Computed values

compound & symmetry & system & functional & remark & result \\
\hline
CaYGe₂ & Amm2, no. 38 & - & TPSS & - & average volume per atom 23 Å³/atom \\
NaLiBe₂As₂ & P3̄m1, no. 164 & - & r2SCAN & - & lowest zone-center optical phonon frequency (negative if imaginary) 70.71 cm-1; average electronic part of the relative permittivity 7.905; directionally averaged long-wavelength refractive index 2.812 \\
ZrNb & Fd3̄m, no. 227 & - & MACE-MPA-0 (machine-learned potential) & - & lowest zone-center optical phonon frequency (negative if imaginary) 54.42 cm-1 \\
TiPtCuAl & F4̄3m, no. 216 & - & EAM (force field) & without LO-TO splitting & maximum zone-center phonon frequency (no LO-TO splitting) 235 cm-1 \\
TiZrC & P3m1, no. 156 & - & PBEsol & - & computed band gap E_g 0.0 eV \\
CaMg₂S₃ & Immm, no. 71 & - & r²SCAN+D4 & - & average electronic part of the relative permittivity 4.859; directionally averaged long-wavelength refractive index 2.204 \\
ordered Hf₀.₅Zr₀.₅O₂ & Pc, no. 7 & - & DD-r²SCANH & - & computed min. direct gap 6.247 eV \\
HgHCl & P1 & - & HSE06+D3(BJ) & - & computed band gap E_g 2.9 eV \\
PtNO₂F₆ & Cmmm, no. 65 & at a pressure of 6 GPa & optPBE-vdW & - & total magnetic moment per atom 0.1 μ_B/atom \\
CrAg₃S₄ & P4̄3m, no. 215 & at the lattice parameters of CrAg₃Se₄ & PBEsol+SOC & - & DOS within ~0.2 eV of E_F 0.576 states/eV per atom; maximum local spin moment 1.408 μ_B; largest absolute orbital contribution to an atom's magnetic moment 0.025 μ_B \\
Co₂NiSi₆ & P3̄m1, no. 164 & - & SevenNet-l3i5 (machine-learned potential) & - & heat of formation -0.5 eV/atom \\
Ru₂Pt₃ & R3̄m, no. 166 & - & PBEsol & - & heat of formation 0.0 eV/atom \\
Na2HPS4 & P1 & - & PBEsol & - & average volume per atom 22 Å³/atom \\
ZrMoWO8 & P3m1 & - & rVV10 & doubtful: it relaxed to a cell whose proportions differ from the given one's by over 8% & heat of formation -2.6 eV/atom \\
VRhSb & F-43m & at 5 GPa & PBEsol & - & average volume per atom 17 Å³/atom \\
YScN2 & Pmmn & +0.75% biaxial strain in the (001) plane & r2SCAN & - & unit-cell parameter a 3.343 Å; b-axis lattice constant 4.771 Å; c-axis lattice parameter 6.640 Å; theoretical density 5.077 g/cm3; nearest-neighbor distance averaged over all atoms 2.314 Å; d_min(Sc–first shell) 2.274 Å \\